Computed values

wurtzite AlN, S-Sc pair (S$_{N}$–Sc$_{Al}$), charge 0, spin 1/2, about Cs symmetry, nucleus: Al with 4 N at 1.84 to 1.91 Å, 3.1 Å from the atom with the most spin, mean of 2 alike | HSE06 (remark: the isotropic part lacks core polarization) | ²⁷Al isotropic hyperfine coupling constant -0.16 MHz | axial part b of the aluminum-27 hyperfine interaction (A∥ = A$_{iso}$ + 2b) 2.09 MHz